Calculated properties

When a nearest-neighbor La_Ca–F_i pair in cubic calcium difluoride is calculated with PBE0, the (+/0) charge transition level above the VBM is 1.61 eV.
We ran r2SCAN with HSE06 band edges on H_i in CsNa8B21O36 (I-4, tetragonal) and found that its (+/-) charge transition level above the VBM is 3.87 eV and its (+/-) charge transition level below the CBM is 2.69 eV.
We ran r2SCAN with HSE06 band edges on F_O in MgSO4·H2O (C2/c, monoclinic) (crystallographic site 4e, x/a = 0, y/b = 0.88, z/c = 0.25) and found that its (+/-) charge transition level above the VBM is 3.88 eV and its (+/-) charge transition level below the CBM is 3.79 eV.
When F_O in tristrontium tungstate (R-3, rhombohedral) (18f site at (0.03, 0.18, 0.41)) is calculated with HSE (remark: further charges may be stable), the (+/0) charge transition level above the VBM is 4.02 eV and the (+/0) charge transition level below the CBM is 0.71 eV.
When P vacancy in Zn7P10 (Fdd2) (site 16b at 0.04 0.44 0.86) is calculated with DD-RSH-CAM (remark: further charges may be stable), the (+/-) charge transition level above the VBM is 1.04 eV and the (+/-) charge transition level below the CBM is 1.03 eV.
We ran HSE on Al_Si in high-temperature clinoenstatite (magnesium metasilicate) and found that its (0/-) charge transition level above the VBM is 1.49 eV and its (0/-) charge transition level below the CBM is 5.10 eV.
We ran r2SCAN with HSE06 band edges on Au on La's site in hexagonal La2O3 (P-3m1) (remark: further charges may be stable) and found that its (2-/4-) charge transition level above the VBM is 4.17 eV and its (2-/4-) charge transition level below the CBM is 1.11 eV.
When Al on Si's site in Ca4MgSi2N6 (Fddd) is calculated with r2SCAN with HSE06 band edges (remark: further charges may be stable), the (0/-) charge transition level above the VBM is 0.56 eV and the (0/-) charge transition level below the CBM is 3.09 eV.
We ran HSE on C on O's site next to C on O's site in beta-Ga2O3 (C2/m) (remark: C_O–C_O(+4) may not be converged; the host may rearrange around C_O–C_O(+4)) and found that its (4+/2+) charge transition level above the VBM is 1.65 eV and its (4+/2+) charge transition level below the CBM is 2.53 eV.
We ran r2SCAN with HSE06 band edges on Al on Zn's site in Ca2CuZn2P3 (P63/mmc) and found that its (+/0) charge transition level above the VBM is 0.86 eV and its (+/0) charge transition level below the CBM is 0.02 eV.
We ran r2SCAN+rVV10 with HSE06 band edges on V_Sn in Sr2SnS4 (Ama2, orthorhombic) (remark: further charges may be stable) and found that its (2-/3-) charge transition level above the VBM is 2.55 eV, its (2-/3-) charge transition level below the CBM is 1.06 eV, its (3-/4-) charge transition level above the VBM is 2.71 eV and its (3-/4-) charge transition level below the CBM is 0.90 eV.
We ran HSE on a vacancy of O next to a vacancy of Si in α-quartz SiO2 (P3221) (remark: v_O–v_Si(-2) may not be converged; v_O–v_Si(-4) may not be converged) and found that its (2-/4-) charge transition level above the VBM is 7.76 eV and its (2-/4-) charge transition level below the CBM is 0.02 eV.
When Ta on Mg's site in MgTa2O6 (Pbcn) is calculated with HSE, the (2-/3-) charge transition level above the VBM is 5.27 eV and the (2-/3-) charge transition level below the CBM is 0.49 eV.
We ran r2SCAN with HSE06 band edges on K_Ba in BaCaGa4O8 (Imm2, orthorhombic) (remark: further charges may be stable) and found that its (0/-) charge transition level above the VBM is 1.36 eV and its (0/-) charge transition level below the CBM is 3.57 eV.
We ran r2SCAN with HSE06 band edges on Ni_Zn in HgZnS2 (Pmn21, orthorhombic) (remark: further charges may be stable) and found that its (+/0) charge transition level above the VBM is 0.18 eV and its (+/0) charge transition level below the CBM is 1.31 eV.
We ran HSE on Ni_Ga in zincblende gallium monophosphide and found that its (0/-) charge transition level above the VBM is 0.48 eV, its (0/-) charge transition level below the CBM is 1.79 eV, its (-/2-) charge transition level above the VBM is 1.72 eV and its (-/2-) charge transition level below the CBM is 0.54 eV. In experiments on GaP (F-43m), the defect level above the valence band is 500 meV (for Ni, acceptor, Ni3+ (d7)), the defect level below the conduction band is 0.82 eV (for Ni, acceptor, one of two levels), the defect level above the valence band is 0.62 eV (for Ni, acceptor, Ni3+/Ni2+, Ga site, optical threshold, photoconductivity onset) and the defect level below the conduction band is 0.82 eV (for Ni, second acceptor, substitutional, DLTS and transient capacitance).
When V_W in YWN3 (C2/c, monoclinic) is calculated with HSE (remark: further charges may be stable), the (3+/2+) charge transition level above the VBM is 0.67 eV, the (3+/2+) charge transition level below the CBM is 2.70 eV, the (2+/0) charge transition level above the VBM is 1.58 eV, the (2+/0) charge transition level below the CBM is 1.79 eV, the (0/-) charge transition level above the VBM is 2.70 eV and the (0/-) charge transition level below the CBM is 0.68 eV.
When I on Se's site in SrTeSe2 (Pm) (site 2c at -0.01 0.25 0.65) is calculated with r2SCAN+rVV10 with HSE06 band edges, the (+/0) charge transition level above the VBM is 0.93 eV and the (+/0) charge transition level below the CBM is 0.01 eV.
When V_Hf in HfZr3O8 (P1, triclinic) is calculated with HSE (remark: further charges may be stable), the (-/2-) charge transition level above the VBM is 1.80 eV, the (-/2-) charge transition level below the CBM is 3.76 eV, the (2-/4-) charge transition level above the VBM is 1.92 eV and the (2-/4-) charge transition level below the CBM is 3.63 eV.
We ran HSE on F on Se's site in KAgHfTe2Se (P21/m) and found that its (+/0) charge transition level above the VBM is 0.59 eV and its (+/0) charge transition level below the CBM is 0.03 eV.
When Al_Te in TeSe2 (R-3m, rhombohedral) is calculated with HSE (remark: further charges may be stable), the (0/-) charge transition level above the VBM is 0.00 eV and the (0/-) charge transition level below the CBM is 0.41 eV.
We ran DD-RSH-CAM on V_F in SrSb2F12 (P-1, triclinic) (Wyck. 2i, x/a = 0.44, y/b = 0.79, z/c = 0.09) (remark: further charges may be stable) and found that its (+/-) charge transition level above the VBM is 8.42 eV and its (+/-) charge transition level below the CBM is 3.13 eV.
We ran r2SCAN with HSE06 band edges on Al_Sn in SrSnSi3O9 (P-6c2, hexagonal) (remark: further charges may be stable) and found that its (0/-) charge transition level above the VBM is 1.89 eV and its (0/-) charge transition level below the CBM is 3.83 eV.
We ran r2SCAN with HSE06 band edges on Mn_Si in BaSi7P10 (P1, triclinic) (site 1a: 0.41 0.3 0.74) (remark: further charges may be stable) and found that its (2+/-) charge transition level above the VBM is 0.42 eV, its (2+/-) charge transition level below the CBM is 0.96 eV, its (-/2-) charge transition level above the VBM is 1.30 eV and its (-/2-) charge transition level below the CBM is 0.08 eV.
We ran HSE on Er_Pr in PrErH2Cl4 (P-6m2, hexagonal) (remark: 4f levels left out) and found that its (+/0) charge transition level above the VBM is 0.78 eV and its (+/0) charge transition level below the CBM is 4.22 eV.
When W_Ta in AgCu2TaSe4 (P-42m, tetragonal) is calculated with HSE, the (+/0) charge transition level above the VBM is 1.19 eV, the (+/0) charge transition level below the CBM is 1.12 eV, the (0/-) charge transition level above the VBM is 2.18 eV and the (0/-) charge transition level below the CBM is 0.13 eV.
When Li_Zn in MgCdZn2Te4 (I-42m, tetragonal) is calculated with r2SCAN+rVV10 with HSE06 band edges, the (0/-) charge transition level above the VBM is 0.07 eV and the (0/-) charge transition level below the CBM is 2.17 eV.
When Mo_Si in hafnon (hafnium(IV) silicate) is calculated with r2SCAN with HSE06 band edges, the (-/3-) charge transition level above the VBM is 6.36 eV, the (-/3-) charge transition level below the CBM is 0.88 eV, the (3-/4-) charge transition level above the VBM is 6.63 eV and the (3-/4-) charge transition level below the CBM is 0.61 eV.
When Al_Si in BaSi7N10 (Pc, monoclinic) (site 2a: 0.11 0.38 0.36) is calculated with r2SCAN with HSE06 band edges (remark: further charges may be stable), the (0/-) charge transition level above the VBM is 1.25 eV and the (0/-) charge transition level below the CBM is 4.02 eV.
We ran r2SCAN with HSE06 band edges on S_O in Ca2(Se2O5)(SeO3) (P-1, triclinic) (Wyck. 2i, x/a = 0.25, y/b = 0.07, z/c = 0.96) (remark: further charges may be stable) and found that its (4+/2+) charge transition level above the VBM is 1.05 eV, its (4+/2+) charge transition level below the CBM is 3.87 eV, its (2+/0) charge transition level above the VBM is 1.41 eV and its (2+/0) charge transition level below the CBM is 3.51 eV.
We ran HSE on Ga_Ge in MgGeTe2 (R-3m, rhombohedral) (remark: further charges may be stable) and found that its (+/-) charge transition level above the VBM is 0.25 eV and its (+/-) charge transition level below the CBM is 0.38 eV.
When Sr on Ag's site in Ag2CdSnS4 (Pc) (site 2a at 0 0.16 0) is calculated with HSE, the (+/0) charge transition level above the VBM is 1.56 eV and the (+/0) charge transition level below the CBM is 0.02 eV.